Calculated properties

slab model of the monoclinic Hf0.5Zr0.5O2 (110) surface (P21/c, free-standing, 8 cation layers), Hf and Zr alternate layer by layer, nitrogen incorporated on each face as 1 × (2 N for 3 O) per 38 Å² by HSE06 on r2SCAN+rVV10 geometries (remark: not checked against measurements) => surface energy (mean of both faces, relative to the crystal and free NH3 and H2O at 0 K) 3.32 J/m², energy relative to the bulk monoclinic (P21/c) phase and free NH3 and H2O at 0 K 989.9 meV per cation, energy of the crystal that it was cut from relative to the bulk monoclinic (P21/c) phase 0.1 meV per cation, energy change from the bare film (per 3 O replaced by 2 N, taking up NH3 and giving off H2O, negative if favorable) 4.487 eV, magnitude of the difference between its faces' vacuum levels 0.33 eV, change in ionisation energy from the bare film (from the bulk band edge, mean of both faces) -0.20 eV
free-standing SnO2(001) (α-PbO2-type parent phase, Pbcn, No. 60, thickness of 3 cation layers), indices based on a 4.7 × 5.7 × 5.2 Å unit cell, bare surfaces by r2SCAN+rVV10 (remark: not checked against measurements) => surface energy (mean of both faces) 1.93 J/m², energy relative to the bulk rutile (P42/mnm) phase 1129.3 meV per cation, energy of the crystal that it was cut from relative to the bulk rutile (P42/mnm) phase 41.3 meV per cation, magnitude of the difference between its faces' vacuum levels 0.00 eV
free-standing (101) slab of tetragonal (P42/nmc) HfO2 with 8 cation layers, indexed in a 3.6 × 3.6 × 5.2 Å basis, double-sided H2O adsorption, 4 per side per 45 Å² cell by LDA on r2SCAN+rVV10 geometries (remark: the same calculation in r2SCAN+rVV10 missed its lab check; it may have no barrier to the lower form; only metastable) => surface energy (mean of both faces, relative to the crystal and free H2O at 0 K) -0.67 J/m², energy change from the bare film (per H2O taken up, negative if favorable) -1.491 eV
free-standing (112) slab of tetragonal (P42/nmc) ZrO2 with 16 cation layers, indices based on a 3.6 × 3.6 × 5.2 Å unit cell, bare surfaces by LDA on r2SCAN+rVV10 geometries (remark: not checked against measurements; it may have no barrier to the lower form; only metastable) => surface energy (mean of both faces) 1.84 J/m², energy relative to the bulk monoclinic (P21/c) phase 319.6 meV per cation, magnitude of the difference between its faces' vacuum levels 0.00 eV
anatase TiO2 (110) (bulk I41/amd, free-standing slab, 12 cation layers), with 1 adsorbed HF per face in a 25 Å² surface unit cell by HSE06 on r2SCAN+rVV10 geometries (remark: not checked against measurements) => surface energy (mean of both faces, relative to the crystal and free HF at 0 K) 0.05 J/m², energy change from the bare film (per HF taken up, negative if favorable) -1.873 eV
substrate-free (11-20) slab of 7 cation planes cut from hexagonal La2O3 (space group P-3m1), indices based on a 3.9 × 3.9 × 6.1 Å unit cell, bare surfaces by HSE06 on r2SCAN+rVV10 geometries (remark: not checked against measurements) => surface energy (mean of both faces) 1.04 J/m², energy relative to the bulk hexagonal (P-3m1) phase 384.3 meV per cation, magnitude of the difference between its faces' vacuum levels 0.01 eV